DFT results

tetragonal BaCa$_{3}$O$_{4}$ (P4/mmm) was studied in HSE06 hybrid DFT, where its volume equals 16.0 Å³/atom. Within TM, tetragonal CuAg$_{2}$In (I4/mmm) is found to have a volume of 16.4 Å³/atom. triclinic In$_{4}$AlGaAs$_{4}$Sb$_{2}$ (P1) was studied in DFT (PBEsol) (remark: doubtful: it relaxed to a cell whose proportions differ from the given one's by over 8%), where its volume equals 28.2 Å³/atom. Within MACE-MPA-0 (machine-learned potential), orthorhombic In$_{2}$Ga$_{3}$Sb$_{2}$As$_{3}$ (Imm2) is found to have a volume of 28.5 Å³/atom. Within PET-OMat-S (machine-learned potential), ZrMo2CN2 (Imm2) is found to have a volume of 11.1 Å³/atom. Within DFT-LDA, orthorhombic Mg$_{3}$Te$_{2}$Se (Immm) is found to have a volume of 23.1 Å³/atom. orthorhombic WCo$_{2}$B$_{4}$ (Immm) was studied in BEEF-vdW, where its volume equals 8.3 Å³/atom. tetragonal AlNi$_{2}$ (I4/mmm) was studied in HSE06 hybrid DFT, where its volume equals 11.3 Å³/atom.